First-principles data

Calculations on MnLuCsS₃ (space group Cmcm, no. 63) with r2SCAN+rVV10 yield an electric field gradient V_zz at Cs of 8.08 ×10²¹ V/m², a quadrupole asymmetry parameter for cesium of 0.25, a size of the Cs NMR quadrupolar coupling C_Q of 0.670 MHz, a highest-frequency Cs NQR line of 0.143 MHz, an electric field gradient V_zz at Lu of 9.30 ×10²¹ V/m² and a quadrupole asymmetry parameter for lutetium of 0.54.
Calculations on SnZn₄Au₃Ca₂ (space group P4̄m2, no. 115) with DFT-r2SCAN yield a width of the energy range where the principal components of Re ε differ in sign of 0.00 eV and an interband ε_2 averaged over 800–2500 nm of 38.
With DFT-r2SCAN, we obtain for ZrCrCuS₄ (space group P2/m, no. 10) a nearest-neighbour bond length d(Cu–S) of 2.37 Å, a nearest-neighbour bond length d(Cr–S) of 2.44 Å and a nearest-neighbour bond length d(Zr–S) of 2.55 Å.
Calculations on Sc₃MnK₄Te₈ (space group R3̄m, no. 166) with r2SCAN+rVV10 yield a modulus of the Mn atomic spin moment with SO coupling of 4.26 μ_B and a net spin magnetic moment including spin–orbit interaction of 4.11 μB per formula unit.
Calculations on CoTh₂C (space group Cmcm, no. 63) with DFT-r2SCAN yield a DOS(E_F) of 0.58 per eV per atom.
Calculations on Ba2CuIn3 (space group Cm) with DFT-r2SCAN yield a formation energy of -0.43 eV per atom.
With DFT-r2SCAN, we obtain for ZrGeO4 (space group I41/a) a K_0 of 228 GPa. In the lab, it shows a bulk modulus of 238 GPa.
Calculations on AlIrFeTi (space group F4̄3m, no. 216) with DFT-r2SCAN yield a m_e* (DOS) of 4.7 m_e, a N_c at 300 K of 2.6e+20 per cm³, an energy of the next conduction band above the lowest one of 0.00 eV, a hole effective mass m_h* of 0.45 m_e, a hole density-of-states effective mass of 1.0 m_e and an effective density of states at the valence band edge at 300 K of 2.6e+19 per cm³.
Calculations on LaSe₂F (space group Pm, no. 6) with DFT-HSE06 yield a computed lowest direct bandgap of 1.34 eV and a computed band gap including spin-orbit coupling of 1.33 eV.
With DFT-r2SCAN, we obtain for AlIr₂ZrLa (space group I4̄m2, no. 119) a number of 5d electrons per iridium atom in filled states of 8.0, an iridium 5d band centre (filled states only, Fermi level at zero) of -3.03 eV, a number of 3p electrons per aluminum atom in filled states of 2.1 and an aluminum 3p band centre (filled states only, Fermi level at zero) of -3.28 eV.
Calculations on TiNpBaO₆ (space group P3̄1c, no. 163) with r2SCAN+U yield a size of the Ti NMR quadrupolar coupling C_Q of 0.187 MHz, a highest-frequency Ti NQR line of 0.040 MHz, an electric field gradient V_zz at O of 2.03 ×10²¹ V/m², a quadrupole asymmetry parameter for oxygen of 0.95, a size of the O NMR quadrupolar coupling C_Q of 1.26 MHz and a highest-frequency O NQR line of 0.336 MHz.
Calculations on Fr2TlNbO4 (space group I-4) with DFT-r2SCAN yield an electric field gradient V_zz at Tl of 18.1 ×10²¹ V/m², a quadrupole asymmetry parameter for thallium of 0.00, an electric field gradient V_zz at Nb of 0.98 ×10²¹ V/m², a quadrupole asymmetry parameter for niobium of 0.00, a size of the Nb NMR quadrupolar coupling C_Q of 7.62 MHz and a highest-frequency Nb NQR line of 1.27 MHz.